| Formula | Symmetry | Case | Functional | Remark | Result |
|---|---|---|---|---|---|
| α-LiH2N | - | C substituting for N, 25% C | DFT-PBEsol | - | calculated gap between filled and empty levels 1.046 eV |
| AuCoSi2 | Pmn21 | (100) face, 7.0 Å film | DFT (LDA) | - | density of states within about 0.2 eV of the Fermi level 0.449 states/eV per atom |
| PtNiAl3 | P3m1 | - | SevenNet-0 (machine-learned potential) | - | shear modulus (Hill average) 37.98 GPa; Young's modulus (Hill average) 104.3 GPa; elastic constant C11 186.8 GPa; elastic constant C12 114.3 GPa; elastic constant C13 97.80 GPa; elastic constant C33 239.2 GPa |
| Ag4SSe | Amm2 | neutral interstitial Cu atom, 24-atom cell, from the pure elements | rSCAN | doubtful: it includes the strain energy of another functional's geometry | formation energy 0.91 eV |
| NiCoBr4 | C2/m | two-dimensional (2D) nanosheet, 2 layers | DFT-HSE06 | - | calculated band gap 2.69 eV |
| ReSnS4 | P-6m2 | Se substituting for S (next to 3 Re), 1 in 16 | PBE+D3(BJ) | - | lattice constant a 3.423 Å; lattice constant c 11.70 Å; mean distance from the doped site to its 3 nearest neighbours 2.578 Å; change in volume per atom 0.813 % |
| AlCuCoTi | Pmm2 | - | EAM (force field) | doubtful: it relaxed to a cell whose proportions differ from the given one's by over 8%; without LO-TO splitting | highest zone-center phonon 305 cm⁻¹ |
| Al2In4N4AsP | Cm | - | DFT (LDA) | - | formation energy -0.37 eV per atom |
| SnGeSiN4 | P21/m | (010) face, 4.7 Å film | HSE06@PBE | - | calculated band gap 1.06 eV |
| TaNbAs2 | Imm2 | (010) surface, 5.2 Å film | DFT-PBEsol | - | mean distance to the nearest neighbour 2.552 Å; distance between the film's outermost nuclei 3.742 Å; shortest distance between two atoms 2.471 Å |
| AlYO3 | R-3c | (11-20) face, 5.3 Å film | DFT-PBEsol | - | mean distance to the nearest neighbour 1.911 Å; distance between the film's outermost nuclei 4.453 Å; shortest distance between two atoms 1.803 Å |
| AlPt3 | I4/mcm | (101) face, 8.9 Å film | DFT-PBEsol | - | work function 5.28 eV |
| MoS2 | - | In substituting for Mo in a sheet, 1 in 12 | DFT-PBE | - | work function 5.58 eV |
| L12 AlZr3 | - | (111) face, 10.0 Å film | DFT-r2SCAN | - | work function 4.14 eV |
| GaInS3 | R3c | neutral vacant Ga site, 40-atom cell, from the pure elements | MACE-MPA-0 (machine-learned potential) | - | formation energy 2.86 eV |
| Al3Cu | R-3m | (010) face, 7.0 Å film | PET-OMat-S (machine-learned potential) | - | surface energy 1.00 J/m² |